DFT results

Task: estimate the r²SCAN result for HfGe2 [Cmcm].
Answer: formation energy -0.49 eV/atom

Q: What does r²SCAN give for La4ZrN4 [R-3m]?
A: The formation energy is -1.42 eV/atom.

Q: What does PBE0 give for BaSr4O5 [C2/m]?
A: The formation energy is -2.73 eV/atom.

Task: estimate the HSE result for Sr3In2N4 [Pnna].
Answer: formation energy -0.29 eV/atom

Task: estimate the r²SCAN result for LaNi4Rh [Cmmm].
Answer: formation energy -0.29 eV/atom

Q: What does r²SCAN give for L10 PdAu?
A: The formation energy is -0.10 eV/atom.

Q: What does r²SCAN give for IrAl5 [I4/mcm]?
A: The formation energy is -0.50 eV/atom.

Task: estimate the r²SCAN result for CaAl9TiO15(BO3) [P63/m].
Answer: formation energy -3.27 eV/atom